Computed values

When a sheet of IrRh3As4I4 is calculated with PBEsol (remark: doubtful), the average DOS within approximately ±0.4 eV of the Fermi level is 0.585 states/eV per atom.

We ran PBEsol on Ge4Sn [Imm2] and found that its average DOS within approximately ±0.4 eV of the Fermi level is 0.068 states/eV per atom and its maximum zone-centre vibrational frequency of the computational cell is 274.0 cm-1.